Calculated properties

We ran r2SCAN on a Ca4PtO6(01-12) slab [R-3c, no. 167] (outermost layer a half-occupied layer of O, subsurface a half-occupied layer of PtO and Ca) and found that its O surface-atom displacement along the outward normal, referenced to the slab center is -0.46 Å. We ran r2SCAN+rVV10 on a Na2Te(110) slab [Fm-3m, no. 225] (outermost layer a half-occupied layer of Na2Te, subsurface Na2Te) and found that its Te surface-atom displacement along the outward normal, referenced to the slab center is -0.03 Å and its Na surface-atom displacement along the outward normal, referenced to the slab center is -0.08 Å. When a La2MgPd2(201) slab [P4/mbm, no. 127] (outermost layer Pd, subsurface La) is calculated with r2SCAN, the Pd surface-atom displacement along the outward normal, referenced to the slab center is -0.34 Å. We ran r2SCAN on the (101) surface of LaPS [Pnma] (ending in La over LaS) and found that its La surface-atom displacement along the outward normal, referenced to the slab center is -0.32 Å. We ran r2SCAN on a Ba3SrIr2O9(110) slab [C2/c, no. 15] (outermost layer a half-occupied layer of Ba2Sr2, subsurface O) and found that its Ba surface-atom displacement along the outward normal, referenced to the slab center is -0.35 Å and its Sr surface-atom displacement along the outward normal, referenced to the slab center is -0.13 Å. We ran r2SCAN on an AgPdF6(111) slab [P-1, no. 2] (outermost layer 0.5 F (out of AgPdF2), subsurface a half-occupied layer of F, a half-occupied layer of AgPdF2, a half-occupied layer of F, 2 F, AgPdF1.5 (out of AgPdF2) and 2 F) and found that its F surface-atom displacement along the outward normal, referenced to the slab center is -0.16 Å. When a ZrSi2O6(11-1) slab [C2/c, no. 15] (outermost layer O, subsurface Si) is calculated with r2SCAN, the O surface-atom displacement along the outward normal, referenced to the slab center is -0.19 Å. We ran r2SCAN on a rock-salt SrO(110) slab [Fm-3m, no. 225] (outermost layer a half-occupied layer of SrO, subsurface SrO) and found that its Sr surface-atom displacement along the outward normal, referenced to the slab center is -0.17 Å and its O surface-atom displacement along the outward normal, referenced to the slab center is -0.24 Å.